Computed values

Task: estimate the r2SCAN result for a dilute Mg solute on Ni's site in Ni2B in I4/mcm (remark: with a chemical potential of -0.31 eV for the replaced atom).
Answer: enthalpy of solution from the pure element 0.29 eV